DFT results

Q: What does G0W0+BSE give for GeSiO4 in I41md, #109?
A: The index of refraction at 589 nm (excitons included) is 1.856.

Task: estimate the HSE06+BSE result for ZrCa5BaO8 in Immm, #71.
Answer: index of refraction at 589 nm (excitons included) 1.976

Q: What does HSE06+BSE give for NbBiBa2O6 in C2/m, #12?
A: The index of refraction at 589 nm (excitons included) is 2.564.

As measured, SiO2 (quartz, P3121) has a refractive index of 1.544 (optical frequencies).
Q: What does G0W0+BSE give for fluorite-type SiO2 in Fm-3m?
A: The index of refraction at 589 nm (excitons included) is 2.033.

Task: estimate the HSE06+BSE result for Ga2AsPO6 in R3m, #160.
Answer: index of refraction at 589 nm (excitons included) 2.031

Q: What does HSE06+BSE give for LuHI2 in P63/mmc (-0.8% uniaxial strain along [11-20])?
A: The index of refraction at 589 nm (excitons included) is 2.591.

Task: estimate the HSE06+BSE result for K2NiF4-type SnSr2O4 in I4/mmm, #139 (at 6 GPa).
Answer: index of refraction at 589 nm (excitons included) 2.022

Q: What does G0W0+BSE give for SnMg2SiN4 in I-4, #82 (-4.5% biaxial strain in the (001) plane)?
A: The index of refraction at 589 nm (excitons included) is 2.261.

In the lab, NbKO3 (Amm2) at ambient pressure shows a refractive index of 2.2 (single crystal, at 633 nm).
Q: What does HSE06+BSE give for NbKO3 in Amm2, #38 (at 5 GPa)?
A: The index of refraction at 589 nm (excitons included) is 2.381.

Task: estimate the HSE06+BSE result for HfLu2SrO6 in R-3, #148 (on the lattice of SrLa2HfO6).
Answer: index of refraction at 589 nm (excitons included) 2.070

Q: What does HSE06+BSE give for Ca2SnO4 in Pbam?
A: The index of refraction at 589 nm (excitons included) is 1.975.

Q: What does HSE06+BSE give for La3Ga5SnO14 in P321 (-3% biaxial strain in the (0001) plane)?
A: The index of refraction at 589 nm (excitons included) is 1.994.

Experiment gives Ge2N2O (phase not stated) a refractive index of 1.8 (film, GeO2 layer nitrided by long ammonia anneal).
Task: estimate the HSE06+BSE result for Ge2N2O in Cmc21, #36 (+1.12% shear strain between [100] and [010]).
Answer: index of refraction at 589 nm (excitons included) 2.085